Calculated properties

crystal; system; method; remark; mixing enthalpy ΔH_mix with respect to GeP and GeAs in the same 2D structure [meV per atom]
Ge6As5P; 2D sheet; r²SCAN; doubtful: it includes the strain energy of another functional's geometry; 1.55
Ge3AsP2; 2D sheet; MACE-MPA-0+D3(BJ) (machine-learned potential); -; -2.903